Calculated properties

compound, symmetry, case, functional, remark, highest-frequency Γ mode without LO–TO splitting [1/cm]
Cd6SSeTe4, P3m1, -, DFT (PBEsol), without LO-TO splitting, 268
La2NbAsO8, I-4m2, -, DFT (r2SCAN), without LO-TO splitting, 883
Ag2BaS2Se2Sn, C2, -, DFT (PBEsol), without LO-TO splitting, 332
BeCd3Mg2Te6, P3m1, -, DFT (r2SCAN), without LO-TO splitting, 459
NiSc, Pm-3m, -, DFT (r2SCAN), without LO-TO splitting, 201
BaCd5, P6/mmm, -, PET-OMat-S (machine-learned potential), without LO-TO splitting, 131
antiperovskite CSnY3, -, -, PET-OMAD-S (machine-learned potential), without LO-TO splitting, 401
CsErTe2, R-3m, -, MACE-MPA-0 (machine-learned potential), not the ground state; without LO-TO splitting, 129
Br4O4Sc3V, Fmm2, -, rVV10, without LO-TO splitting, 631
LiSSb, P21/m, -, MACE-MPA-0 (machine-learned potential), without LO-TO splitting, 342
InPt5, P-62m, -0.8% (0001) biaxial strain, PET-OMat-S (machine-learned potential), without LO-TO splitting, 169
ZrMg2Ga, I4/mmm, -, DFT (r2SCAN), without LO-TO splitting, 314